Computed values

Cu in Fm-3m, one fluorine atom captured by a single vacancy, F adjacent to 12 Cu by RPBE on rescaled r²SCAN geometries (remark: not checked against measurements; it has a very soft mode at the vacancy, so its vibrations are rough) → F–vacancy binding energy (relative to interstitial F, positive for attraction, with r2SCAN ZPE correction) 1.92 eV
non-crystalline SiOCN with 11 atom % H (represented by Si<sub>40</sub>O<sub>40</sub>N<sub>18</sub>C<sub>10</sub>H<sub>14</sub>), reaction Si-N + HCl → Si-Cl + H-N of one molecule with one Si-N bond, at one 1.75 Å Si–N bond selected for a low-energy product, attacked Si coordinated by 2 O and 2 N, leaving N by 3 Si at 125° and 126° to that bond by r²SCAN+rVV10 (remark: the glass is a bond-switching model; the highest of 2 saddles; rough, as the saddle's unstable mode wasn't resolved) → ZPE correction to the TS energy (relative to the gas-phase molecule and the empty glass) 0.14 eV
fluorinated α-Al2O3(0001), with 10.2 F per nm², reaction Al* + 3 F* + 3 Hacac(g) → Al vacancy + Al(acac)3(g) + 3 HF(g) at a top Al atom (originally bonded to 3 F and 3 O), in a rebuilt form of the surface, 1.37 nm² cell by r²SCAN+rVV10 (remark: this method missed its lab check on which materials etch; the starting site has a lower form; the surface has many rebuilt forms, and lower ones may exist) → energy of the overall reaction per atom removed 3.51 eV
graphene with an adsorbed Cu_2 cluster, most stable configuration found, no reaction with the surface by r²SCAN+rVV10 (remark: this method missed its lab check) → E<sub>b</sub> = [n E<sub>adatom</sub>/slab − E<sub>cluster</sub>/slab − (n − 1) E<sub>slab</sub>]/n 1.04 eV, E_(N−1) + E<sub>1</sub> − E<sub>N</sub> (adsorbed clusters and isolated adatom) 2.07 eV, energy per metal atom referenced to the bulk phase of the metal 2.48 eV, binding energy per atom relative to free atoms (positive = bound) 1.66 eV
H-terminated Si<sub>0.5</sub>Ge<sub>0.5</sub>(100)-(2×1) with one H per dimer atom, etch step (*Si)Si(OH)3 + H2O(g) → *SiH + Si(OH)4(g) (H2O breaking the last Si-Si back bond; once the site has reacted with 2 H2O), reactant geometry at the Si center: r(Si-O) = 1.63, 1.64, 1.65 Å, r(Si-Si) = 2.36 Å, the 2.36 Å bond dissociates, in-plane cell area 1.22 nm² by HSE06-D3(BJ)//r²SCAN+rVV10 with a CCSD(T) cluster correction (remark: not checked against measurements; may include the relief of strain in an etched pit; one random arrangement of the alloy) → relative energy of the separated products (separated reactants = 0) -1.14 eV, reaction energy ΔE<sub>r</sub> (free reactants to adsorbed products, desorption excluded) -1.61 eV, desorption energy of the gas-phase product 0.46 eV
single gas-phase pair of neutral Cr and Mo atoms, in the lowest electronic state located by scalar-relativistic r²SCAN → highest occupied orbital eigenvalue ε<sub>H</sub> at 0.6 Å -2.64 eV, highest occupied orbital eigenvalue ε<sub>H</sub> at 0.7 Å -3.77 eV, highest occupied orbital eigenvalue ε<sub>H</sub> at 0.8 Å -3.95 eV, highest occupied orbital eigenvalue ε<sub>H</sub> at 0.9 Å -3.86 eV, highest occupied orbital eigenvalue ε<sub>H</sub> at 1 Å -3.79 eV, highest occupied orbital eigenvalue ε<sub>H</sub> at 1.1 Å -3.76 eV
BN in F-43m, Zn substituting for B, lowest-energy configuration for each charge state by HSE06 (remark: not checked against measurements) → (0/1+) defect level above the top of the valence band 0.08 eV, pressure dependence of the (+1/0) level above E<sub>V</sub>, d(E<sub>T</sub> − E<sub>V</sub>)/dP 0 meV/GPa, d[E<sub>C</sub> − ε(+1/0)]/dP 3 meV/GPa
gas-phase dissociative ionization e⁻ + TiCl2(OMe)2 → TiCl(OMe)2⁺ + Cl + 2 e⁻ by r²SCAN-D4//ωB97X-D3(BJ) (remark: not checked against measurements) → thermochemical threshold at 0 K 11.52 eV
F on O's site in amorphous InGaZnO4 (cooled at 270 K/ps), Fermi level at the conduction band minimum, against ½F2 and ½O2 by HISS (remark: a learned potential made the glass; not checked against measurements) → formation energy standard deviation among defect sites, charge +1 0.42 eV
AlH(hfac)* → AlH* + hfac* on the Ru(0001) surface, hfac: hexafluoroacetylacetonate by r²SCAN+rVV10//rev-vdW-DF2 (remark: the same calculation in rev-vdW-DF2 missed its lab check) → barrier height from the adsorbed reactant to the transition state 1.45 eV
the gas-phase dissociative ionization e⁻ + SiHClBrI → SiHClBr + I⁺ + 2 e⁻ by ωB97M-V//ωB97X-D3(BJ) (remark: not checked against measurements) → thermochemical threshold at 0 K 13.40 eV
phosphorus-doped oxide (PSG) with 1 P per 8 Si (Si<sub>32</sub>P<sub>4</sub>O<sub>74</sub> cell), one NO molecule, diffusion bottleneck of a single cell, in an Si9P1O10 ring, centered 2.25 Å from the closest atom of the guest-free glass, closest contact d(N–O) = 2.37 Å by transition-state theory on r²SCAN+rVV10 (remark: not checked against measurements; the glass is a bond-switching model; the search can miss sites where the gas takes an electron or reacts; uncertain by an order of magnitude or more; a real film may be far more permeable) → cell-specific log10 permeability (mol/(m s Pa), dilute gas, T = 25 °C) -24.7, cell-specific log10 permeability (mol/(m s Pa), dilute gas, T = 200 °C) -21.4, cell-specific log10 permeability (mol/(m s Pa), dilute gas, T = 400 °C) -19.7, cell-specific log10 permeability (mol/(m s Pa), dilute gas, T = 900 °C) -17.8
tetragonal P42/nmc ZrO<sub>2</sub> with La substituting 3.12% of the cation sites and Cl substituting 1.56% of the anion sites, no applied stress, one SQS realization with cell contents Zr<sub>31</sub>LaO<sub>63</sub>Cl by r²SCAN+rVV10 (remark: not checked against measurements; the tetragonal cell is distorted, and is tetragonal only on average) → calculated energy band gap (counting any defect levels) 4.5 eV
ZnO, vacancy on the O sublattice, total magnetization (μB): 1 for q = +1, 0 for q = 0 by HISS (remark: one charge is never the lowest (negative U); such values missed their lab check) → Franck–Condon relaxation energy in charge state +1 after a vertical transition from charge state 0 1.30 eV, Huang–Rhys factor in charge state +1, starting from the geometry of charge state 0 73, effective vibrational quantum ħΩ at charge +1 along the generalized coordinate Q between charge states +1 and 0 16 meV, Franck–Condon relaxation energy in charge state 0 after a vertical transition from charge state +1 1.23 eV, Huang–Rhys factor in charge state 0, starting from the geometry of charge state +1 54, effective vibrational quantum ħΩ at charge 0 along the generalized coordinate Q between charge states +1 and 0 20 meV
gaseous WCp2 by ωB97M-V//ωB97X-D3(BJ) → spin multiplicity M of the ground electronic state 3
Si<sub>3</sub>N<sub>4</sub>(0001) (β phase, NH<sub>2</sub>: 6.0 nm⁻², NH: 6.0 nm⁻²), Hf atom (in C3H12HfN3; bonded to 3 N, and to 2 N of the surface) of the adsorbed product of the step N-Hf(NH2)(NEtMe)2* + NH3 → N-Hf(NH2)2(NEtMe)* + HNEtMe (earlier: Hf(NEtMe)4 binds at N-H and loses NEtMe as HNEtMe, then NH3 replaces the grafted group's NEtMe with NH2, releasing HNEtMe), surface coverage 0.67 nm⁻² by r²SCAN+rVV10 (remark: the product may have lower forms) → smallest bonded Hf–N distance 2.04 Å, distance from Hf to its farthest bonded N neighbor 2.09 Å, shortest adsorbate–surface Hf–N distance 2.12 Å, longest Hf–N bond length to the surface 2.59 Å, height above the topmost non-hydrogen atom of the adsorbate-free surface 1.6 Å
H2S adsorbed on hydroxylated β-Ga2O3(010), with 5.8 terminal OH and 5.8 bridging OH per nm², coverage 0.73 per nm², intact by r²SCAN+rVV10 (remark: not checked against measurements) → adsorption energy E<sub>ads</sub> (negative = exothermic) -0.62 eV
clean Mo(110), reaction [C4H9S]* + Ru(EtCp)2 → EtCp* + [C4H9S]Ru(EtCp) (Ru(EtCp)2 = bis(ethylcyclopentadienyl)ruthenium) at a full inhibitor layer of butanethiol (bound by BuSH → C4H9S* + ½ H2; 5.9 per nm²), A = 1.54 nm², P = 10 Pa by transition-state theory on optB88-vdW//r²SCAN+rVV10 (remark: not checked against measurements; a structure isn't fully relaxed; an inhibitor lifts off the surface, over an unknown barrier; from a constrained structure, not a true saddle; the final products' energy is unknown; with estimated vibrations) → log10 of the site-normalized net reaction rate in s⁻¹ at 150 °C, with competing channels neglected -99.5, log10 of the site-normalized net reaction rate in s⁻¹ at 250 °C, with competing channels neglected -80.8, log10 of the site-normalized net reaction rate in s⁻¹ at 350 °C, with competing channels neglected -68.0
I substituting for one Rh atom at a depth of 2.2 Å in Rh(111) by RPBE on rescaled rev-vdW-DF2 geometries (remark: the same calculation in rev-vdW-DF2 missed its lab check on pure metals) → ΔE for host + HI(g) → host with I replacing one Rh + ½ H<sub>2</sub>(g) + Rh(s) 2.65 eV, energy of the impurity at this site relative to the same kind of site 4.3 Å deep (negative means more stable here) -0.16 eV
gas-phase dissociative electron attachment e⁻ + SnH3(NEt2) → SnH2(NEt2) + H⁻ by ωB97M-V//ωB97X-D3(BJ) (remark: not checked against measurements) → thermochemical threshold at 0 K 2.26 eV
an extra Cu atom in amorphous SiOₓ with x = 1.5, Fermi level at mid-gap by r2SCAN (remark: not checked against measurements; the glass is a bond-switching model) → thermodynamically stable charge state 0.00 e
CH<sub>2</sub>CH* → CH<sub>2</sub>* + CH* on Si-terminated C54-TiSi<sub>2</sub>(111) by harmonic transition-state theory on r²SCAN+rVV10//rev-vdW-DF2 (remark: the same calculation in rev-vdW-DF2 missed its lab check on barriers) → log₁₀ of the forward rate constant k<sub>f</sub> (s⁻¹) at 200 °C 1.3, log₁₀ of the forward rate constant k<sub>f</sub> (s⁻¹) at 300 °C 3.4, log₁₀ of the forward rate constant k<sub>f</sub> (s⁻¹) at 400 °C 4.9, log10 of the reverse rate constant in s⁻¹ at 300 °C, per site at unit coverages 4.8
electron-impact ion-pair formation from gas-phase Ir(N<sub>2</sub>) giving N<sub>2</sub>⁺ + Ir⁻ by r²SCAN-D4//ωB97X-D3(BJ) (remark: not checked against measurements) → thermochemical threshold at 0 K 15.29 eV
Y<sub>3</sub>Os<sub>8</sub>B<sub>6</sub> in Fmmm, crystal structure from r²SCAN, cell edges a, b, c in order of increasing length by PBEsol + Boltzmann transport with a constant mean free path (remark: the same calculation in r2SCAN missed its lab check) → 1/(e·abs(mean R<sub>H</sub>)) at 295 K 2.50 ×10²² cm⁻³, carrier Hall mobility normalised to a mean free path of 1 nm at 295 K 1.60 cm² V⁻¹ s⁻¹
the gas-phase reaction WO2I2 → WOI2 + O by optB88-vdW//PBE0-D3(BJ) (remark: not checked against measurements) → Δ<sub>r</sub>H(298 K) 727.9 kJ mol⁻¹
vacuum-separated Hf<sub>0.5</sub>Zr<sub>0.5</sub>O<sub>2</sub> (100) slab containing 6 cation planes and constructed from the antipolar orthorhombic structure (space group Pbca), indices based on a 10.0 × 5.2 × 5.1 Å unit cell, layered Hf/Zr ordering, 3 adsorbed H<sub>2</sub>O per face, 27 Å² surface cell by LDA on r²SCAN+rVV10 geometries (remark: not checked against measurements; some molecules are loosely bound and turn easily; sensitive to the arrangement of H) → absolute electrostatic potential energy difference between the vacuum regions on either side of the slab 1.41 eV
*CH<sub>2</sub>CCHCCH<sub>2</sub> → *CH<sub>2</sub>CCHCCH + *H on the Al/Rh-terminated RhAl(110) facet by harmonic transition-state theory on optB88-vdW//rev-vdW-DF2 (remark: the same calculation in rev-vdW-DF2 missed its lab check on barriers; the barrier may be far too high, as the path may not begin at the reactant's lowest pose) → log₁₀ of the forward rate constant k<sub>f</sub> (s⁻¹) at 200 °C 3.7, log₁₀ of the forward rate constant k<sub>f</sub> (s⁻¹) at 300 °C 5.4, log₁₀ of the forward rate constant k<sub>f</sub> (s⁻¹) at 400 °C 6.6, log10 of the reverse rate constant in s⁻¹ at 300 °C, per site at unit coverages 7.0
gas-phase reaction SnMe3(NMe2) → SnMe3 + NMe2 by CCSD(T)//PBE0-D3(BJ) (remark: not checked against measurements) → enthalpy of bond dissociation at 298 K 273.9 kJ mol⁻¹
amorphous SiO<sub>2</sub> with 4.1 OH sites per square nanometer on which Ru(PhEt)(Et-chd) has chemisorbed by Ru-O bond formation and H transfer from surface O-H to the Et-chd ligand, H2 adsorbed, surface cell area 1.45 nm² by transition-state theory on ωB97M-V//r²SCAN+rVV10 (remark: not checked against measurements; one patch of a glass that a learned potential made; the precursor's own reaction is doubtful; the slab has a lower form) → common logarithm of k<sub>des</sub> in s⁻¹ for the molecularly adsorbed species leaving intact at 350 °C 13.1, common logarithm of k<sub>des</sub> in s⁻¹ for the molecularly adsorbed species leaving intact at 450 °C 13.1
free-standing HfO<sub>2</sub> slab (parent phase: monoclinic P21/c, orientation: (111), cation layers: 5), 4 O replaced by NH on each surface per 49 Å² cell by r²SCAN+rVV10 (remark: not checked against measurements) → surface stress σ<sub>s</sub> parallel to the 7.26 Å side of the cell (+ tensile, − compressive) 3.27 N/m, surface stress component perpendicular to the 7.26 Å axis (positive in tension) 1.16 N/m, absolute value of the shear surface stress τ<sub>xy</sub> with x parallel to the 7.26 Å lattice vector 1.24 N/m
HF-induced splitting of Ga(OH)<sub>2</sub>(H<sub>2</sub>O)-NHGa(OH)<sub>2</sub>(H<sub>2</sub>O) (GaN model cluster) at its Ga–N bond with H<sub>3</sub>O⁺ as co-reactant under aqueous conditions, route starting with metal binding of the new group, in 1 M pre-associated etchant with 3 extra explicit solvent waters by B3LYP-D4/C-PCM (remark: this method missed its lab check; the metal has fewer neighbors than in many solids, so may react far more easily than its film; the metal may hold too few waters; ωB97M-V's barriers on metals are below measured ones; forms with a further bridge, which can be much lower, were left out) → Gibbs free energy at 25 °C of the upper point relative to the lower point (points taken from the ωB97M-V barrier) 76.0 kJ mol⁻¹
Co(CH3NC(CH3)NCH2) adsorbed on Co/Si-terminated CoSi(100) precovered with 6.8 SiCl per nm², supercell area of 1.17 nm² by rev-vdW-DF2 (remark: the layer has a lower arrangement that the search missed) → net adsorbate charge (Bader partitioning of the electron density) -0.72 e, ΔΦ (after minus before adsorption) -0.62 eV, maximum harmonic vibrational wavenumber of the adsorbate 3064 cm^-1